We ran r2SCAN+rVV10 on NiTi2S2Se2 (C2/m, No. 12) (remark: doubtful: it includes the strain energy of another functional's geometry) and found that its formation energy per atom is -1.25 eV atom⁻¹.

When Zr2Si4C3Ge3 (P3m1, No. 156) is calculated with PET-OMat-S (machine-learned potential) (remark: doubtful: it includes the strain energy of another functional's geometry), the formation energy per atom is 0.13 eV atom⁻¹.

We ran PBE on MnFePd6 (Fm-3m) and found that its formation energy per atom is -0.17 eV atom⁻¹.

We ran WC on Rb3TaNb2O9 (Cm, No. 8) (remark: doubtful: it includes the strain energy of another functional's geometry) and found that its formation energy per atom is -2.58 eV atom⁻¹.

When GeHf2N4 (Pm, No. 6) is calculated with PET-OMat-S (machine-learned potential), the formation energy per atom is -1.02 eV atom⁻¹.

When Pr5Fe2Ga3 (Cmcm, No. 63) is calculated with PBE, the formation energy per atom is -0.27 eV atom⁻¹.

We ran LDA on ordered Sn2.5Ge0.5C2 (Imm2, No. 44) and found that its formation energy per atom is 0.81 eV atom⁻¹.

When Ge5Si3 (P3m1) is calculated with PBE (remark: doubtful: it includes the strain energy of another functional's geometry), the formation energy per atom is 0.04 eV atom⁻¹.

We ran MACE-MPA-0 (machine-learned potential) on L12 AuAg3 (Pm-3m, No. 221) and found that its formation energy per atom is -0.04 eV atom⁻¹.

We ran PET-OMat-S (machine-learned potential) on ordered AuCl0.5I0.5 (R-3m, No. 166) and found that its formation energy per atom is 0.04 eV atom⁻¹.

We ran PBE on TiTaSi2 (P-6m2, No. 187) and found that its formation energy per atom is -0.38 eV atom⁻¹.

When ordered SbInSe1.5Te1.5 (Pm, No. 6) is calculated with LDA (remark: doubtful: it relaxed to a cell whose proportions differ from the given one's by over 8%), the formation energy per atom is -0.21 eV atom⁻¹.

When suredaite (PbSnS3) is calculated with PBE, the formation energy per atom is -0.44 eV atom⁻¹.

When MgPbSSe (R3m) is calculated with PET-MAD-S 1.6 (machine-learned potential), the formation energy per atom is -1.09 eV atom⁻¹.

When BaPbRu2O6 (Imm2, No. 44) is calculated with LAK (remark: doubtful: it includes the strain energy of another functional's geometry), the formation energy per atom is -1.71 eV atom⁻¹.

We ran r2SCAN on PbMgF4 (Pmn2_1, No. 31) (remark: doubtful: it includes the strain energy of another functional's geometry) and found that its formation energy per atom is -3.06 eV atom⁻¹.

We ran PBE on Zr2FeCo3 (R-3m) and found that its formation energy per atom is -0.32 eV atom⁻¹.

We ran PBEsol on tetragonal WSi2 (I4/mmm, No. 139) (remark: doubtful: it includes the strain energy of another functional's geometry) and found that its formation energy per atom is -0.44 eV atom⁻¹. Experiment gives it a formation enthalpy of -92 kJ/mol, or -0.318 eV/atom (MoSi2-type, C11b, 298 K).

When Sc3InN4 (Pm-3m) is calculated with PBE, the formation energy per atom is -1.31 eV atom⁻¹.

We ran PW91 on Ti3Fe5 (Im-3m, No. 229) (remark: doubtful: it includes the strain energy of another functional's geometry) and found that its formation energy per atom is -0.27 eV atom⁻¹.

When PtPd2RuSi4 (Pm, No. 6) is calculated with SevenNet-l3i5 (machine-learned potential), the formation energy per atom is -0.61 eV atom⁻¹.

We ran LDA on Ta2O5 (Cm, No. 8) (remark: doubtful: it includes the strain energy of another functional's geometry) and found that its formation energy per atom is -3.12 eV atom⁻¹. Experimentally, Ta2O5 (phase not stated) has a formation enthalpy of -2100 kJ/mol (298 K).

We ran PBE on Ta2NbSi6 (C222) and found that its formation energy per atom is -0.50 eV atom⁻¹.

We ran r2SCAN on ordered VS0.5Se1.5 (P3m1, No. 156) (remark: doubtful: it includes the strain energy of another functional's geometry) and found that its formation energy per atom is -0.86 eV atom⁻¹.